Computed values

When an interstitial ruthenium atom (Ru(i)) in c-Si (charge +1, spin 1/2, about D2d symmetry, nucleus: Si with 4 Si at 2.35 to 2.38 Å and 1 Ru at 2.77 Å, 2.77 Å from the atom with the most spin, mean of 2 alike) is calculated with PBEsol on HSE06 geometries, the Voronoi atomic spin population ρ is 0.027 electrons.
When a carbon interstitial (C(i)) in 4H-SiC (P63mc) (4H polytype, charge +1, spin 1/2, about C1 symmetry, nucleus: C with 4 Si at 1.84 to 1.90 Å, 2.79 Å from the atom with the most spin) is calculated with r²SCAN on HSE06 geometries, the Voronoi atomic spin population ρ is 0.042 electrons.